Computed values

* amorphous In2O3 network, reaction In-O + HF → In-F + H-O of one molecule with one In-O bond, post-reaction structure, one 2.08 Å bond selected for a low transition state, 5 O on the attacked In, 3 In on the leaving O, angles to that bond at O of 118° and 119°: r²SCAN+rVV10 (remark: a learned potential made the glass; other bonds change too; the molecule falls apart with no barrier; the attacked bond doesn't fully break) distance from the attacked In to the leaving O 2.18 Å, distance from the attacked In to the molecule's F 2.28 Å, distance from the molecule's F to the transferred H 2.66 Å, distance from the leaving O to the transferred H 1.01 Å